CoO5Sr2Tl (P4/mmm)
functional: r2SCAN+U
cell volume per atom: 13.6 A^3/atom

CrIn2Te4 (C2)
functional: r2SCAN+rVV10
cell volume per atom: 33.7 A^3/atom